First-principles data

## FeS4Ti2 (C2/m), at 2 GPa
DFT-r2SCAN results
computed band gap: 0.0 eV